First-principles data

1. C14 SrMg2, r2SCAN-relaxed structure: LAK + Boltzmann transport with a constant relaxation time (remark: the same calculation in r2SCAN missed its lab check on Hall coefficients for a constant mean free path) ordinary Hall coefficient for B ∥ a and ωcτ ≪ 1 at 295 K (RH < 0 for electrons) 8.25 ×10⁻¹⁰ m³/C, low-field ordinary Hall coeff. (295 K, B ∥ c, n-type negative) 3.52 ×10⁻¹⁰ m³/C, ordinary Hall coefficient R0 in the weak-field limit at 295 K, averaged over directions (negative for electron-like carriers) 6.67 ×10⁻¹⁰ m³/C
2. Ta3AlC2 (P63/mmc), r2SCAN structure: r²SCAN + Boltzmann transport with a constant relaxation time (remark: this method missed its lab check on Hall coefficients for a constant mean free path) ordinary Hall coefficient for B ∥ a and ωcτ ≪ 1 at 295 K (RH < 0 for electrons) 0.800 ×10⁻¹⁰ m³/C, low-field ordinary Hall coeff. (295 K, B ∥ c, n-type negative) -66.0 ×10⁻¹⁰ m³/C, ordinary Hall coefficient R0 in the weak-field limit at 295 K, averaged over directions (negative for electron-like carriers) -21.5 ×10⁻¹⁰ m³/C
3. niobium tin carbide MAX phase, r2SCAN-relaxed structure: PBEsol + Boltzmann transport with a constant relaxation time (remark: the same calculation in r2SCAN missed its lab check on Hall coefficients for a constant mean free path; a component's sign depends on the scattering that is assumed) ordinary Hall coefficient for B ∥ a and ωcτ ≪ 1 at 295 K (RH < 0 for electrons) -3.25 ×10⁻¹⁰ m³/C, low-field ordinary Hall coeff. (295 K, B ∥ c, n-type negative) -0.292 ×10⁻¹⁰ m³/C, ordinary Hall coefficient R0 in the weak-field limit at 295 K, averaged over directions (negative for electron-like carriers) -2.27 ×10⁻¹⁰ m³/C
4. ScRuP (P-62m), r2SCAN structure: LAK + Boltzmann transport with a constant relaxation time (remark: the same calculation in r2SCAN missed its lab check on Hall coefficients for a constant mean free path; so anisotropic that a polycrystal's value can lie far from the mean) ordinary Hall coefficient for B ∥ a and ωcτ ≪ 1 at 295 K (RH < 0 for electrons) -0.375 ×10⁻¹⁰ m³/C, low-field ordinary Hall coeff. (295 K, B ∥ c, n-type negative) 42.7 ×10⁻¹⁰ m³/C, ordinary Hall coefficient R0 in the weak-field limit at 295 K, averaged over directions (negative for electron-like carriers) 14.0 ×10⁻¹⁰ m³/C
5. CaIrSn2 (No. 63), at the r2SCAN equilibrium geometry, lattice constants ordered a < c < b: PBEsol + Boltzmann transport with a constant relaxation time (remark: the same calculation in r2SCAN missed its lab check on Hall coefficients for a constant mean free path) ordinary Hall coefficient for B ∥ a and ωcτ ≪ 1 at 295 K (RH < 0 for electrons) 4.84 ×10⁻¹⁰ m³/C, ordinary RH (B ∥ b, B → 0, 295 K) 5.35 ×10⁻¹⁰ m³/C, low-field ordinary Hall coeff. (295 K, B ∥ c, n-type negative) 3.48 ×10⁻¹⁰ m³/C, ordinary Hall coefficient R0 in the weak-field limit at 295 K, averaged over directions (negative for electron-like carriers) 4.55 ×10⁻¹⁰ m³/C
6. alpha-ThSi2-type LaGe2 (I41/amd), r2SCAN structure: HSE06 + Boltzmann transport with a constant mean free path (remark: the same calculation in r2SCAN missed its lab check) ordinary Hall coefficient for B ∥ a and ωcτ ≪ 1 at 295 K (RH < 0 for electrons) -3.25 ×10⁻¹⁰ m³/C, low-field ordinary Hall coeff. (295 K, B ∥ c, n-type negative) -12.0 ×10⁻¹⁰ m³/C, ordinary Hall coefficient R0 in the weak-field limit at 295 K, averaged over directions (negative for electron-like carriers) -6.17 ×10⁻¹⁰ m³/C
7. LiAg2Al (Fm-3m): RPBE + Boltzmann transport with electron-phonon scattering (remark: the same calculation in r2SCAN missed its lab check on Hall coefficients for a constant mean free path) ordinary Hall coefficient R0 in the weak-field limit at 295 K (negative for electron-like carriers) 0.561 ×10⁻¹⁰ m³/C, phonon-limited Hall mobility μH at 295 K 11 cm²/(V s)
8. CaAl2Ge2 (No. 164), r2SCAN-relaxed structure: LAK + Boltzmann transport with a constant relaxation time (remark: the same calculation in r2SCAN missed its lab check on Hall coefficients for a constant mean free path; its Fermi surface is small, so slight doping could change this greatly; the mean Hall coefficient's sign depends on the scattering that is assumed; so anisotropic that a polycrystal's value can lie far from the mean) ordinary Hall coefficient for B ∥ a and ωcτ ≪ 1 at 295 K (RH < 0 for electrons) 386 ×10⁻¹⁰ m³/C, low-field ordinary Hall coeff. (295 K, B ∥ c, n-type negative) 389 ×10⁻¹⁰ m³/C, ordinary Hall coefficient R0 in the weak-field limit at 295 K, averaged over directions (negative for electron-like carriers) 387 ×10⁻¹⁰ m³/C